Simulation summary

| crystal | symmetry | case | observed | theory | remark | result |
|---|---|---|---|---|---|---|
| Y₂ScZn | P4mm, no. 99 | neutral Sc monovacancy, 32-atom supercell | - | DFT (r2SCAN) | - | near-Fermi-level density of states (DOS, window half-width ≈ 0.4 eV) 1.198 states/eV per atom |
| Cu6Zn5Ge | P2/m | - | - | PET-OMat-S (machine-learned potential) | - | shear modulus (VRH average) 40.72 GPa; Young's modulus (Voigt–Reuss–Hill average) 108.2 GPa; νH 0.329; longitudinal sound velocity vl (polycrystalline) 4.410 km s⁻¹; speed of sound (shear waves, polycrystal) 2.228 km s⁻¹; θD from the mean sound velocity 314.9 K |
| dilithium peroxide (LiO) | P4₂/mnm, no. 136 | - | LiO (hexagonal, P63/mmc): density = 2.31 g/cm³ (298 K) | hybrid DFT (HSE06) | - | unit cell dimension a 4.771 Å; lattice constant c 3.410 Å; mass density 1.963 g cm⁻³; mean nearest-neighbour (NN) spacing 1.698 Å; mean separation ⟨d⟩ between lithium and its 4 closest neighbors 1.916 Å |
| beta-beryllia | - | - | BeO (bromellite, P63mc): band gap = 10.2 eV | hybrid DFT (HSE06) | - | computed width of the largest electronic gap close to EF 9.187 eV; computed energy of the lowest unoccupied state relative to the highest occupied state 9.187 eV |
| Sr₄Nb₃O₁₀ | I4/mmm, no. 139 | neutral Sr monovacancy (12-fold site), 34-atom supercell | - | HSE12 | - | near-Fermi-level density of states (DOS, window half-width ≈ 0.4 eV) 0.166 states/eV per atom |
| beta-cristobalite SiO2 | I-42d | Cr substituting for Si, 1 in 16 | - | hybrid DFT (HSE06) | - | unit cell dimension a 5.030 Å; lattice constant c 7.356 Å; average distance from the impurity site to the 4 nearest atoms 1.745 Å; relative change in volume per atom 0.932 % |
| Rb₂ReBr₆ | Fm3̄m, no. 225 | neutral Re monovacancy, 36-atom supercell | - | hybrid DFT (HSE06) | not the ground state; doubtful | computed width of the largest electronic gap close to EF 0.945 eV; computed energy of the lowest unoccupied state relative to the highest occupied state 0.945 eV |
| BaSn4Sb2 | R-3m | - | - | HSE03+SOC | doubtful | near-Fermi-level density of states (DOS, window half-width ≈ 0.4 eV) 0.506 states/eV per atom |
| Sr₂CaPt₆PdB₂ | C2/m, no. 12 | Cu replacing Pt, 1 out of 18 | - | PET-MAD-S 1.6 (machine-learned potential) | - | energy of substitution 1.25 eV |
| Cr2PdTe6 | P-31m | - | - | DFT-LDA | - | net magnetization 0.56 μB per atom |
| InAl₃Sb₂As₂ | P1, no. 1 | - | - | DFT (r2SCAN) | - | formation energy per atom -0.37 eV atom⁻¹ |
| (111)-oriented Pt₃In₈Ga surface | Pm3̄m, no. 221 | film 3.7 angstroms in thickness | - | rev-vdW-DF2 | - | computed energy band gap 0.00 eV |
| (100)-oriented HfTi₂SiO₈ surface | Imm2, no. 44 | film 9.6 angstroms in thickness | - | N12-SX | - | computed energy band gap 2.83 eV |
| K₃TiNb₂O₉ | P3̄m1, no. 164 | neutral O self-interstitial, 30-atom supercell, elemental reference states | - | DFT-LDA | doubtful: it includes the strain energy of another functional's geometry | formation energy E_f 0.29 eV |
| cadmium(II) bromide (CdBr₂) | R3̄m, no. 166 | - | - | CHGNet 0.3.0+D3(BJ) (machine-learned potential) | - | volume 29.4 Å^3/atom |
| Pb₄S₂SeTe | C2/m, no. 12 | - | - | PET-OMat-S (machine-learned potential) | - | shear modulus (VRH average) 21.83 GPa; Young's modulus (Voigt–Reuss–Hill average) 56.73 GPa; νH 0.299; longitudinal sound velocity vl (polycrystalline) 3.152 km s⁻¹; speed of sound (shear waves, polycrystal) 1.687 km s⁻¹; θD from the mean sound velocity 181.0 K |